DFT results

When WTe5 (Cmcm) is calculated with vdW-DF-cx, the magnetic moment per atom is 0.00 μB per atom. We ran PBE0 on Ti3Mg2O8 (P-1, triclinic) and found that its optical dielectric constant is 4.28, its lowest optical phonon frequency at Γ is 126 1/cm and its highest zone-centre vibrational frequency including the LO shift is 835 1/cm.